Computed values

Ni<sub>6</sub>GaSi<sub>2</sub> [P-62m] / rSCAN / near-Fermi-level density of states (DOS, window half-width ≈ 0.2 eV) 0.530 states/eV per atom
InGa<sub>2</sub>N<sub>2</sub>Sb [P3m1] / WC / near-Fermi-level density of states (DOS, window half-width ≈ 0.2 eV) 0.240 states/eV per atom